Simulation summary

Crystal	Space group	Case	Functional	Remark	Result
HfZrO4	Pc	W on Hf's site, polar orthorhombic phase, Hf and Zr in alternate (001) planes, charge -1, spin 3/2, about C1 symmetry, nucleus: W with 6 O at 2.06 to 2.21 Å, part of the defect and with the most spin	DD-PBE0 on HSE06 geometries	-	∫(ρ↑ − ρ↓) dV over the atom's Voronoi cell 2.175 electrons
cubic Y2O3	Ia-3	vacancy of O next to a vacancy of Y, charge 0, spin 1/2, on the Y site with 6 O at a mean 2.28 Å, about C1 symmetry, nucleus: Y with 6 O at 2.19 to 2.32 Å, 2.28 Å from the atom with the most spin	DD-PBE0 on HSE06 geometries	this charge is never the stable one	∫(ρ↑ − ρ↓) dV over the atom's Voronoi cell -0.010 electrons
monoclinic HfO2	P21/c	Nb on Hf's site next to Y on Hf's site, charge +1, spin 1/2, about C1 symmetry, nucleus: Y with 7 O at 2.16 to 2.37 Å, part of the defect, 2.37 Å from the atom with the most spin	HSE06	-	∫(ρ↑ − ρ↓) dV over the atom's Voronoi cell -0.004 electrons; PAW-sphere s spin population of the atom -0.001 electrons; Np↑ − Np↓ in the atom's PAW sphere -0.003 electrons; d contribution to the site's PAW-sphere spin magnetisation -0.006 electrons
hexagonal lanthanum sesquioxide	-	Sc-on-La substitution (Sc_La), charge +1, spin 1/2, about Cs symmetry, nucleus: La with 7 O at 2.34 to 2.80 Å, 2.8 Å from the atom with the most spin, mean of 2 alike	PBEsol on HSE06 geometries	-	∫(ρ↑ − ρ↓) dV over the atom's Voronoi cell -0.005 electrons
monoclinic ZrO2	P21/c	Mn on Zr's site, charge +1, spin 2, about C1 symmetry, nucleus: Zr with 7 O at 2.04 to 2.28 Å, 3.14 Å from the atom with the most spin	r2SCAN on HSE06 geometries	-	∫(ρ↑ − ρ↓) dV over the atom's Voronoi cell 0.001 electrons
4H-SiC	P63mc	O on C's site next to Ti on Si's site, 4H polytype, charge +1, spin 1/2, on the hexagonal site of C and the quasi-cubic site of Si, about Cs symmetry, nucleus: Si with 4 C at 1.85 to 1.91 Å, 3.23 Å from the atom with the most spin, mean of 2 alike	PBEsol on HSE06 geometries	-	∫(ρ↑ − ρ↓) dV over the atom's Voronoi cell 0.009 electrons
wurtzite GaN	P63mc	Sc on Ga's site next to interstitial N, charge +2, spin 1/2, about Cs symmetry, nucleus: Ga with 4 N at 1.91 to 2.01 Å, 4.54 Å from the atom with the most spin, mean of 2 alike	r2SCAN on HSE06 geometries	-	∫(ρ↑ − ρ↓) dV over the atom's Voronoi cell 0.002 electrons
germanium-I	-	C–vacancy complex (C_Ge–V_Ge), at the measured lattice, charge -1, spin 1/2, about Cs symmetry, nucleus: Ge with 4 Ge at 2.45 to 2.46 Å, 5.81 Å from the atom with the most spin	DD-PBE0 on HSE06 geometries	sensitive to the k-mesh	∫(ρ↑ − ρ↓) dV over the atom's Voronoi cell 0.011 electrons
c-elemental silicon	-	Au–Sb complex (Au_Si–Sb_Si), charge 0, spin 1, about C3v symmetry, nucleus: Au with 3 Si at 2.39 to 2.40 Å and 1 Sb at 2.62 Å, part of the defect and with the most spin	PBEsol on HSE06 geometries	the ground state is unsure	∫(ρ↑ − ρ↓) dV over the atom's Voronoi cell 0.307 electrons
beta-trisilicon tetranitride	P6_3/m	Rh interstitial (Rh_i), charge +1, spin 1, about S6 symmetry, nucleus: Si with 4 N at 1.72 to 1.76 Å, 3.47 Å from the atom with the most spin, mean of 6 alike	DD-PBE0 on HSE06 geometries	-	∫(ρ↑ − ρ↓) dV over the atom's Voronoi cell 0.002 electrons
HfSiO4 (hafnium(IV) silicate)	I4_1/amd	B–Y complex (B_Si–Y_Hf), charge -1, spin 1/2, about Cs symmetry, nucleus: Hf with 8 O at 2.06 to 2.45 Å, 2.2 Å from the atom with the most spin	PBEsol on HSE06 geometries	-	∫(ρ↑ − ρ↓) dV over the atom's Voronoi cell 0.000 electrons
α-quartz SiO2	P3221	C on O's site next to interstitial K, charge 0, spin 1/2, about C1 symmetry, nucleus: K with 8 O at 2.48 to 3.01 Å, part of the defect, 4.96 Å from the atom with the most spin	r2SCAN on HSE06 geometries	-	∫(ρ↑ − ρ↓) dV over the atom's Voronoi cell 0.000 electrons
zinc-blende SiGe	F-43m	Hg on Si's site, an ordered alloy, charge +1, spin 3/2, about Td symmetry, nucleus: Ge with 3 Si at 2.38 Å and 1 Hg at 2.59 Å, 2.59 Å from the atom with the most spin, mean of 4 alike	r2SCAN on HSE06 geometries	the ground state is unsure; probably depends on the cell's size; sensitive to the k-mesh	∫(ρ↑ − ρ↓) dV over the atom's Voronoi cell 0.217 electrons
tetragonal rutile tin(IV) oxide	-	Ga–Nb complex (Ga_Sn–Nb_Sn), charge +1, spin 1/2, about Cs symmetry, nucleus: Sn with 6 O at 2.05 to 2.09 Å, 4.72 Å from the atom with the most spin, mean of 2 alike	r2SCAN on HSE06 geometries	-	∫(ρ↑ − ρ↓) dV over the atom's Voronoi cell 0.000 electrons
alpha-aluminum(III) oxide	-	Hf–vacancy complex (Hf_Al–V_O), charge -2, spin 1/2, about C1 symmetry, nucleus: Hf with 5 O at 2.10 to 2.33 Å, part of the defect and with the most spin	r2SCAN on HSE06 geometries	-	∫(ρ↑ − ρ↓) dV over the atom's Voronoi cell 0.434 electrons